First-principles data

According to GGA-PBEsol, Ti6PdPt (Pm-3) (+2.25% biaxial strain in the (110) plane) has a DOS near EF (about ±0.2 eV) of 1.280 states/eV per atom, a strain energy of 9.962 meV atom⁻¹ and a mean in-plane stress σ∥ (positive = tensile) of 4.483 GPa.
According to CHGNet 0.3.0+D3(BJ) (machine-learned potential), AlSiCN (P3m1) has a volume per atom of 10.3 A^3/atom.
According to LDA (VWN), ScLiSTe (P3m1) has an electron effective mass m* of 1.29 m_0.
At the PET-MAD-S 1.6 (machine-learned potential) level, AlLaF6 (Fm-3m) shows a ΔHf of -4.10 eV/atom.
At the HSE06+BSE level, Si3CO8 (C2) shows a binding energy E_bind of the lowest momentum-direct exciton of 1.547 eV, an EX (lowest bright state) of 6.635 eV and a refractive index at λ = 589 nm from the Bethe–Salpeter equation of 1.575.
According to HSE, ordered In0.25Ga0.5Al0.25P (P3m1) (remark: without LO-TO splitting) has a highest optical phonon frequency at Γ of 452 cm-1.
According to SCAN+rVV10, OsLaSi3 (I4mm) has a DOS near EF (about ±0.2 eV) of 0.342 states/eV per atom.
At the HSE level, GaFrO2 (I-42d) (biaxially strained by -3.6% in the (001) plane) shows a calculated Eg of 4.60 eV.